compound	system	theory	remark	log10 of the W(110)/Si3N4 uptake rate ratio at 150 °C	log10 of the W(110)/Si3N4 uptake rate ratio at 250 °C
bare W(110) versus amorphous Si3N4 with 4.3 NH2 and 4.3 NH per nm²	initial uptake of tetrakis(dimethylamido)hafnium after the inhibitor trichloro(propyl)silane (100 Pa; a layer with a one-molecule gap in each cell wherever it stays), precursor at 10 Pa	transition-state theory on rev-vdW-DF2//r2SCAN+rVV10 (no better than guessing on published processes)	this method missed its lab check on sticking probabilities; first steps on ideal surfaces, not a film's selectivity; one patch of a glass that a learned potential made; the slab has a lower form; this approach missed its lab check on selectivity; uptake on Si3N4 may be too low; uptake on W(110) is rough	21.1	19.1